Compound & Space group & Theory & E$_f$ [eV/atom] \\
\hline
Tl$_3$Mg$_5$Tm & I4mm & r2SCAN & -0.10 \\
IrFe$_3$Y$_4$Si$_4$ & P$\bar{4}$m2 & r2SCAN & -0.67 \\
LaOBr & P2$_1$3 & HSEsol & -3.07 \\
PtMn$_3$Ge & P2$_1$3 & r2SCAN & -0.35 \\
IrCr$_3$N & Pm$\bar{3}$m & r2SCAN & -0.35 \\
PbLi$_2$O$_3$ & C2/c & r2SCAN & -1.58 \\
V$_4$TaHf & F$\bar{4}$3m & PBE & -0.03 \\
Ba₃ThZr₂O₉ & P321 & r2SCAN & -3.57 \\
Ni$_3$Na$_2$O$_6$ & C2/m & r2SCAN & -1.32 \\
BaCo$_2$P$_2$O$_8$ & P$\bar{3}$ & r²SCAN+U & -2.44 \\
HgTl$_4$SeS$_2$ & Ibam & r²SCAN+rVV10 & -0.36 \\
Pd$_3$Ca$_2$B & R$\bar{3}$m & r2SCAN & -0.42 \\